Computed values

Zn<sub>3</sub>Ca (Pnma, no. 62) was studied in r²SCAN, where its formation enthalpy equals -0.27 eV atom⁻¹. ZnPdNiMg (F-43m, no. 216) was studied in r²SCAN, where its formation enthalpy equals -0.38 eV atom⁻¹. Al<sub>3</sub>RhCa<sub>2</sub> (P6<sub>3</sub>/mmc, no. 194) was studied in r²SCAN, where its formation enthalpy equals -0.61 eV atom⁻¹. Fe<sub>8</sub>Ba<sub>8</sub>O<sub>21</sub> (P1, no. 1) was studied in r2SCAN+U, where its formation enthalpy equals -2.30 eV atom⁻¹. CuRb<sub>2</sub>F<sub>4</sub> (Cmce, no. 64) was studied in r2SCAN+U, where its formation enthalpy equals -2.57 eV atom⁻¹. Within r²SCAN, Pt<sub>14</sub>MnTi (P4/mmm, no. 123) is found to have a formation enthalpy of -0.38 eV atom⁻¹. Within r²SCAN, RhRu<sub>2</sub>Ta<sub>3</sub> (P4/mmm, no. 123) is found to have a formation enthalpy of -0.39 eV atom⁻¹. AmO<sub>2</sub>(H<sub>2</sub>AsO<sub>4</sub>)<sub>2</sub>·H<sub>2</sub>O (C2/c, no. 15) was studied in r2SCAN+rVV10, where its formation enthalpy equals -1.42 eV atom⁻¹. Within r2SCAN+rVV10, Bi<sub>2</sub>SrS<sub>4</sub> (Pnma, no. 62) is found to have a formation enthalpy of -1.05 eV atom⁻¹. Ba3SrIn (C2/m) was studied in r²SCAN, where its formation enthalpy equals -0.25 eV atom⁻¹. RbMgUBr6 (P-31c) was studied in r2SCAN+U, where its formation enthalpy equals -1.81 eV atom⁻¹. Within r²SCAN, Rb2K3WO6 (C2/m) is found to have a formation enthalpy of -1.84 eV atom⁻¹. Ga<sub>11</sub>ZnCo<sub>4</sub> (P2/m, no. 10) was studied in r²SCAN, where its formation enthalpy equals -0.19 eV atom⁻¹. Within r²SCAN, Mn<sub>3</sub>CrSc<sub>2</sub> (P6<sub>3</sub>/mmc, no. 194) is found to have a formation enthalpy of -0.10 eV atom⁻¹. Within r²SCAN, Ce<sub>3</sub>Si<sub>2</sub> (P4/mbm, no. 127) is found to have a formation enthalpy of -0.64 eV atom⁻¹. NaInTaP<sub>3</sub>O<sub>12</sub> (R3c, no. 161) was studied in r²SCAN, where its formation enthalpy equals -2.51 eV atom⁻¹.